Calculated properties

| formula | symmetry | theory | lattice parameter a [angstrom] | unit-cell edge length c [angstrom] | density [g/cc] | mean NN distance [angstrom] | separation of the closest pair of atoms [angstrom] |
|---|---|---|---|---|---|---|---|
| AlScN2 | P3m1 | PBE | 3.340 | 5.210 | 3.298 | 1.953 | 1.891 |